DFT results

Crystal  Case  Functional  Remark  Result
Ga₂O₃ with an amorphous structure  O atom (bonded to 3 Ga at 1.84 to 2.17 Å), quenched sample no. 8, free of defects  HSE06 on r2SCAN geometries  such values missed their lab check; a learned potential made the glass  quadrupole coupling C_Q of ¹⁷O 5.39 MHz
a-In-Ga-O (cation ratio In:Ga = 1:5)  O atom (bonded to 1 In and 2 Ga at 1.82 to 2.38 Å), quenched sample no. 4, free of defects  HSE06 on r2SCAN geometries  such values missed their lab check; a learned potential made the glass  quadrupole coupling C_Q of ¹⁷O -4.89 MHz
a-In-Zn-O (cation ratio In:Zn = 5:1)  O atom (bonded to 3 In and 1 Zn at 2.05 to 2.30 Å), quenched sample no. 7, free of defects  HSE06 on r2SCAN geometries  such values missed their lab check; a learned potential made the glass  quadrupole coupling C_Q of ¹⁷O -3.98 MHz
a-In-Zn-O (cation ratio In:Zn = 1:2)  O atom (bonded to 1 In and 3 Zn at 1.97 to 2.10 Å), quenched sample no. 5, free of defects  r2SCAN  such values missed their lab check; a learned potential made the glass  quadrupole coupling C_Q of ¹⁷O -1.61 MHz; field-gradient asymmetry η 0.42
amorphous InGaZnO4 of low density (5.24 g/cm³)  O atom (bonded to 1 In, 1 Ga and 1 Zn; 3.43 Å from the defect) at an O vacancy (charge +2; the missing O was bonded to 1 In, 1 Ga and 1 Zn; nearest metals Zn at 1.8 Å, In at 2.3 Å, Ga at 2.5 Å, Ga at 3.5 Å and In at 4.0 Å)  r2SCAN  such values missed their lab check; a learned potential made the glass; includes a lasting rearrangement of the glass  quadrupole coupling C_Q of ¹⁷O 5.60 MHz; field-gradient asymmetry η 0.44
amorphous In-Ga-Zn oxide (In:Ga:Zn = 3:1:1)  O atom (bonded to 2 In and 2 Ga; to 2 In and 1 Ga without the defect; 3.81 Å from the defect) at interstitial H (charge -1; as a hydroxyl; nearest metals In at 2.4 Å, In at 2.7 Å, In at 2.7 Å, In at 3.0 Å and Ga at 3.2 Å)  LAK on r2SCAN geometries  such values missed their lab check; a learned potential made the glass; the structure isn't a minimum in HSE06; it may ionize in a larger cell; metals trap two of the electrons, and in HSE06 such forms are almost never as stable as charge +1  quadrupole coupling C_Q of ¹⁷O 2.33 MHz
amorphous multicomponent oxide with In, Ga and Zn cations in a mole ratio of 2:1:3  O atom (bonded to 2 In and 1 Zn; to 2 In and 2 Zn without the defect; 3.75 Å from the defect) at interstitial H (charge -1; as a hydroxyl; nearest metals Zn at 2.1 Å, Zn at 2.3 Å, Zn at 2.4 Å, In at 2.5 Å and In at 2.7 Å)  r2SCAN  such values missed their lab check; a learned potential made the glass; the structure isn't a minimum in HSE06; metals trap two of the electrons, and in HSE06 such forms are almost never as stable as charge +1; includes a lasting rearrangement of the glass  quadrupole coupling C_Q of ¹⁷O 4.70 MHz; field-gradient asymmetry η 0.67
amorphous In-Ga-Zn oxide (In:Ga:Zn = 3:2:1)  O atom (bonded to 1 In, 1 Ga and 1 Zn; 2.04 Å from the defect) at interstitial H (charge +1; as a hydroxyl; nearest metals Zn at 2.3 Å, Ga at 2.4 Å, In at 2.6 Å, Ga at 3.0 Å and In at 3.0 Å)  LAK on r2SCAN geometries  such values missed their lab check; a learned potential made the glass  quadrupole coupling C_Q of ¹⁷O -4.09 MHz